Simulation summary

When avicennite (dithallium trioxide) is calculated with r2SCAN meta-GGA, the shortest Tl–O bond length is 2.23 Å. When Li3NpPu2S6 (space group C2/m) is calculated with r2SCAN meta-GGA, the shortest Li–S bond length is 2.75 Å, the shortest Np–S bond length is 2.79 Å and the shortest Pu–S bond length is 2.79 Å.